Calculated properties

Ga silicate Ga-O scission by HF with H3O⁺ (aqueous, cluster model Ga(OH)2(H2O)-OSi(OH)3), 3 additional explicit water molecules, 1 M preassociated etchant, incoming ligand binds to the metal first; PBE0-D3(BJ)/SMD//B3LYP-D4 (remark: this method missed its lab check; includes the metal's uptake of water; the metal may hold too few waters; forms with a further bridge, which can be much lower, were left out); Gibbs energy of the reactant complex relative to the separated reactants (25 °C) -31.9 kJ/mol; Gibbs energy of the first transition state relative to the separated reactants (Ga-F forms and H transfer, 25 °C) -7.3 kJ/mol; Gibbs energy of the first intermediate relative to the separated reactants (with the bond whole and a new group other than water on the metal, 25 °C) -52.8 kJ/mol; Gibbs energy of the second transition state relative to the separated reactants (H transfer, 25 °C) -16.5 kJ/mol; Gibbs energy of the second intermediate relative to the separated reactants (with the bond whole and a new group other than water on the metal, 25 °C) -25.0 kJ/mol; Gibbs energy of the third transition state relative to the separated reactants (Ga-O breaks, 25 °C) -19.8 kJ/mol
anatase-phase TiO2 in which tin replaces 1 of the titanium atoms in 8 formula units, film orientation: (001), biaxial strain: 0%, space group: P-42m, axes: ideal anatase cell with a ≤ b, single domain, fixed strain, 0 K; DFT (PBEsol) (remark: the same calculation in r2SCAN+rVV10 missed its lab check); mean static permittivity 49.2; static permittivity normal to the film 24.9; static permittivity along a 61.4; static permittivity along b 61.4; static permittivity along c 24.9
initially clean NiAl(110) after adsorption of 4.3 O atoms per nm², surface area of 0.92 nm² per cell; r²SCAN+rVV10; mean Bader charge before the modification (surface Ni bonded to 1 O of the added atoms) -1.81 e; mean Bader charge after the modification (surface Ni bonded to 1 O of the added atoms) -1.15 e; mean length of the intact back bonds to Al before the modification (surface Ni bonded to 1 O of the added atoms) 2.448 Å; mean length of the intact back bonds to Al after the modification (surface Ni bonded to 1 O of the added atoms) 2.503 Å
gas-phase bond fission of BCl(OH)2 yielding B(OH)2 + Cl; ωB97M-V//ωB97X-D3(BJ) (remark: not checked against measurements); bond dissociation energy at 0 K 5.29 eV
clean TiN(100), reaction [C4H10O3P]* + Ru(PhEt)(Et-chd) → [C4H10O3P]Ru(PhEt)* + Et-chd (Ru(PhEt)(Et-chd) = (1-ethyl-1,4-cyclohexadiene)(ethylbenzene)ruthenium) at a full inhibitor layer of butylphosphonic acid (bound by BuPO3H2 → PC4H10O3* + ½ H2; 5.6 per nm²), A = 1.78 nm² per cell; r²SCAN+rVV10 (remark: not checked against measurements; from a constrained structure, not a true saddle); transition-state energy (relative to the separated reactants) 8.41 eV
dissociative electron capture by Mg(CF3)Cl in the gas phase giving MgCl + CF3⁻; r²SCAN-D4//ωB97X-D3(BJ) (remark: not checked against measurements); thermochemical threshold energy at 0 K 0.98 eV
H-covered GaN(000-1), neutral Si atom on Ga's site, H on three top atoms in four, 1.05 nm² cell; rev-vdW-DF2//r²SCAN+rVV10 (remark: r2SCAN+rVV10 missed its lab check; the polar slab has an unscreened field); segregation energy from the sixth atomic layer to the fourth atomic layer (negative if favourable) -0.03 eV
wurtzite AlN, lanthanum replacing aluminum, direction-averaged, at a neutral defect density of 1e20 cm^-3; r²SCAN + T-matrix and Boltzmann transport (remark: this method missed its lab check); reduction of the lattice thermal conductivity at 300 K 69 %; added thermal resistivity at 300 K 6.4 m K/kW
monoclinic (P21/c) ZrO2 with Lu on 6.25% of the cation sites and compensating vacancies on 1.56% of the O sites, clamped to the polar phase's (001) plane at 0% biaxial strain, in its own lowest orientation, one quasi-random Zr30Lu2O63 cell; DFT (PBEsol) (remark: not checked against measurements); shortest edge of the pseudocubic cell 5.061 Å; middle edge of the pseudocubic cell 5.261 Å; longest edge of the pseudocubic cell 5.298 Å
amorphous InGaZnO4 (cooled at 3 K/ps), O vacancy (charge +1; the missing O was bonded to 1 Ga and 3 Zn; nearest metals Ga at 1.8 Å, Zn at 2.1 Å, Zn at 2.9 Å, Zn at 3.1 Å and Ga at 3.3 Å); HSE06 on r²SCAN geometries (remark: not checked against measurements; a learned potential made the glass; it may ionize in a larger cell; this form is never the stable one in HSE06); standard deviation of the whole ESR pattern from In, Ga and H hyperfine splittings 91.5 mT; standard deviation of the whole ESR pattern from In, Ga and H hyperfine splittings (without the nucleus that adds most) 8.2 mT; participation ratio of the spin (as a share of a cell of about 170 atoms) 0.026
hydroxylated (110) face of rutile SnO2 with 4.7 terminal OH and 4.7 bridging OH per nm², reaction O-Sn(NMe2)3* + H2O → O-Sn(NMe2)2(OH)* + HNMe2 (co-reactant's ligand exchange; following O-H* + Sn(NMe2)4 → O-Sn(NMe2)3* + HNMe2; the grafted Sn is bonded to one O and one OH of the surface), A = 1.29 nm² per surface cell; RPBE//r²SCAN+rVV10 (remark: not checked against measurements; other bonds change too; sensitive to the slab's thickness); reaction energy (from the separated reactants to the separated products) -1.55 eV
breakup of surface-bound Ti(CH3CH(CH2)CH3)(CH3)Cl2 into Ti(CH3)Cl2 and CH3CH(CH2)CH3 adsorbates on aluminum-terminated gamma-TiAl(110); r²SCAN+rVV10//rev-vdW-DF2 (remark: the same calculation in rev-vdW-DF2 missed its lab check; the saddle has no imaginary mode on a rigid slab; the energy of spin polarization is rev-vdW-DF2's; the slab's lower magnetic state isn't used); activation barrier from the adsorbed reactant 0.69 eV
gaseous Zn(C2H5)I, 10 Pa diluted in 100 Pa N2; unimolecular rate theory on PBE0-D3(BJ) (remark: the same calculation in ωB97M-V missed its lab check on main-group rates); log10 of the total one-step unimolecular decomposition rate in s⁻¹ (100 °C) -16.1; log10 of the total one-step unimolecular decomposition rate in s⁻¹ (200 °C) -9.9; log10 of the total one-step unimolecular decomposition rate in s⁻¹ (300 °C) -5.8; log10 of the total one-step unimolecular decomposition rate in s⁻¹ (400 °C) -2.8; temperature at which the total one-step unimolecular decomposition rate reaches 0.01 s⁻¹ 435 °C
clean copper (111) surface, reaction Ru(EtCp)2 → Ru(EtCp)* + EtCp* (Ru(EtCp)2 = bis(ethylcyclopentadienyl)ruthenium) at a full inhibitor layer of 1,3-dimethylimidazol-2-ylidene (bound by IMe → C5H7N2* + ½ H2; 3.4 per nm²), supercell area 1.48 nm², p_gas = 10 Pa; transition-state theory on rev-vdW-DF2//r²SCAN+rVV10 (remark: not checked against measurements; a surface atom is drawn up, over an unknown barrier; from a constrained structure, not a true saddle; with estimated vibrations); log10 of the rate constant of the reaction from the adsorbed state in s⁻¹ (250 °C) -23.0
rhombohedral MoS2, tungsten replacing molybdenum, chemical potentials referenced to the elemental phases; r²SCAN+rVV10 with HSE06 band edges (remark: not checked against measurements); formation energy with Fermi level in mid gap 0.21 eV; most stable charge with Fermi level in mid gap 0.00 e
gas-phase dissociation AlCpH⁻ (rearranged) → AlCp + H⁻; ωB97M-V//ωB97X-D3(BJ) (remark: not checked against measurements); dissociation energy at 0 K 1.48 eV
adsorbate-free Mo(110), C atom (in CH3OS; bonded to 3 H and S) of reacted MeSO3H (split into CH3OS (on Mo), O (on Mo) and OH (on Mo)), adsorbate coverage of 0.89 per nm²; r²SCAN on r²SCAN+rVV10 geometries (remark: other products may be lower); Bader charge of C (ground state) -0.13 e; Bader charge of C (with the core hole, counting its charge) -1.12 e; adsorbate's gain of Bader electrons with the core hole (which overstates the charge transfer) 0.73
clean Si(100)-p(2×2) with buckled dimers, reaction Si2H6 → SiH2(SiH3)* + H*, supercell area 1.18 nm², p_gas = 10 Pa; transition-state theory on optB88-vdW//r²SCAN+rVV10 (remark: r2SCAN+rVV10 missed its lab check on sticking probabilities; a lower path may exist; the product can fall back, so it assumes a further step that takes 1 s); log10 of the net rate per site in s⁻¹, ignoring competing reactions (150 °C) 4.4; log10 of the net rate per site in s⁻¹, ignoring competing reactions (250 °C) 3.8; log10 of the net rate per site in s⁻¹, ignoring competing reactions (350 °C) 3.1; log10 of the net rate per site in s⁻¹, ignoring competing reactions (450 °C) 1.7
Ga-doped Si3Ge (P-4m2, 1.04% of Si sites substituted, 3.8×10²⁰ cm⁻³), ordered alloy, periodic array of neutral dopants, site beside 2 Si and 2 Ge, at the undoped r2SCAN lattice, a competing form, moved to the site beside 4 Si, site symmetry -42m; DFT (r2SCAN) (remark: not checked against measurements); energy relative to the preferred form with site symmetry mm2 0.12 eV; mean nearest-neighbor distance of Ga 2.380 Å; displacement of Ga from the lattice site 0.00 Å
intermediate in the aqueous cleavage of the Si-Si bond of Si(OH)3-SiH3 (a cluster model of silicon) by HF2⁻, 6 further explicit waters, etchant at 1 mol/L, associative path; at this point: adduct; B3LYP-D4/C-PCM; Si-Si distance (bond to the leaving group) 2.352 Å; Si-F distance (new bond) 1.791 Å; angle between the new bond and the bond to the leaving group 85 degrees
Al (space group Fm-3m, #225), Bi solute substituting for Al at the edge dislocation with Burgers vector 1/2⟨110⟩, 1/2⟨110⟩(111) slip system, dislocation line along ⟨112⟩, one defect every 9.8 Å along the dislocation; DFT (PBEsol) (remark: the same calculation in r2SCAN missed its lab check); binding energy to the dislocation (positive if they attract) 0.83 eV
amorphous SiO2 of ordinary density, built by bond switching, reaction Si-O + H2O → Si-OH + H-O of one molecule with one Si-O bond, at one 1.61 Å bond picked as typical, with the attacked Si bonded to 4 O, and the leaving O to 2 Si at an angle of 166° to the bond, at the transition state; r²SCAN+rVV10 (remark: the glass is a bond-switching model; the highest of 2 saddles; the attacked bond doesn't fully break; a higher saddle may lie on the way); distance from the attacked Si to the leaving O 2.18 Å; distance from the attacked Si to the molecule's O 1.70 Å; distance from the molecule's O to the transferred H 1.66 Å; distance from the leaving O to the transferred H 0.99 Å
free-electron attachment to vapor-phase CH2FCH=CH2 with dissociation into CH2FCHCH and H⁻, parent molecule: 3-fluoropropene; PBE0-D3(BJ)//ωB97X-D3(BJ) (remark: not checked against measurements); thermochemical threshold energy at 0 K 4.03 eV
SiH2CH3* → CH3* + SiH2* on Si-terminated tetragonal MoSi2(112); rev-vdW-DF2 (remark: this method missed its lab check; only an estimate, as no saddle converged); activation barrier from the adsorbed reactant 0.89 eV
slab model of the orthorhombic Pca21 Hf0.5Zr0.5O2 (001) surface (free-standing, 6 cation layers), polar axis c, Hf and Zr in alternate planes, with 2 × (O replaced by NH) on each face per 26 Å² cell, faces named by its polarization as cut; r²SCAN on r²SCAN+rVV10 geometries (remark: not checked against measurements; the film left that phase as it relaxed, and what it became depends on the search; sensitive to the arrangement of H); vacuum level at the polarization's positive face minus that at its negative face 0.00 eV
oxygen-deficient ferroelectric o-phase ZrO2 (Pca2_1), uncompensated, O-site vacancy fraction 1.56%, zero stress, Zr32O63 supercell, homogeneous switching via Pbcm with O atoms crossing the cation planes; r²SCAN+rVV10; volume per cation site (at the transition state) 32.85 Å³; theoretical band gap (at the transition state) 1.93 eV
Al(CH3CH(CH2)CH3)Cl2 adsorbed on Al/Rh-terminated RhAl(110); rev-vdW-DF2; zero-point energy change on adsorption -0.02 eV; net Bader charge on the adsorbate -0.09 e; work function change on adsorption (one adsorbate per 1.01 nm²) -0.06 eV; highest harmonic wavenumber of the adsorbate 2991 cm-1
zirconium-doped wurtzite Al0.75Sc0.25N (6.25% of the cation sites) with 2.08% compensating cation vacancies, (0001) thin film under +1% biaxial strain, one quasirandom Al32Sc12Zr3N48 supercell; DFT (r2SCAN) (remark: the same calculation in r2SCAN+rVV10 missed its lab check); electromechanical coupling kt² 22.3 %
AlMe3 adsorbed on hydroxylated monoclinic HfO2(-111), with 2.3 terminal OH, 2.3 bridging OH and 2.3 H2O per nm², molecularly adsorbed at 0.76 per nm²; r²SCAN+rVV10 (remark: not checked against measurements; counts from the monomer, though the vapour can be largely dimers; a bond of the surface opens); adsorption energy (negative if bound) -1.65 eV
atomic Cl adsorbed on bare diamond(100), with symmetric dimers (2×1), 0.99 adsorbates per nm²; r²SCAN+rVV10; deformation energy of the surface 0.76 eV; interaction energy of the deformed adsorbate and surface -4.18 eV; nonlocal dispersion term of the adsorption energy -0.17 eV; zero-point energy change on adsorption 0.04 eV; highest harmonic wavenumber of the adsorbate 343 cm-1
Pca2₁ Hf0.5Zr0.5O2 with 6.25% Te on the cation sites, mechanically free, single SQS configuration Hf15Zr15Te2O64, uniform polarization flip, spacer layers turn polar and polar layers turn into spacers; r²SCAN+rVV10; mean travel of the anions relative to the cations 0.557 Å; effective charge of an anion over its travel -1.88 e
β-Si3N4(0001) with 6.0 NH2 and 6.0 NH per nm², surface N atom (bonded to 2 H and Si, and to Hf of the adsorbate; donating an H bond to N; 0.1 Å above the adsorbate-free surface's top heavy atom; one of 2 alike) beside the adsorbed product of the step N-H* + N-Hf(NH2)3* → (N)2Hf(NH2)2* + NH3 (earlier: HfCl4 binds at N-H and loses Cl as HCl, then NH3 replaces the grafted group's Cl with NH2, releasing HCl (three times)), coverage 0.67 per nm²; r²SCAN on r²SCAN+rVV10 geometries (remark: the product may have lower forms); Bader charge of N (ground state) -1.61 e; Bader charge of N (with the core hole, counting its charge) -1.42 e; range of the initial-state N 1s shifts over the like atoms (highest less lowest) 0.26 eV